First-principles data

1. HgPbS2 [P-4m2], at 2 GPa: DFT-HSE06 change in volume -3.877 %